{"compound": "Al3NPAs", "space_group": "P3m1, no. 156", "system": "(11-20) slab, 7.3 Å film", "method": "HSEsol", "theoretical smallest direct gap [eV]": 2.053}
{"compound": "KRbCu2Cl3Br3", "space_group": "Cm", "method": "DFT (PBEsol)", "volume [Å³ per atom]": 25.7}
{"compound": "MoTeSe", "space_group": "C2/m", "system": "sheet, 2 layers", "method": "HSE06@PBE", "electron affinity [eV]": 3.53}
{"compound": "ScMo2Ga4", "space_group": "I4/mmm, no. 139", "system": "(101) slab, 12.3 Å film", "method": "DFT (PBE)", "work function [eV]": 4.67}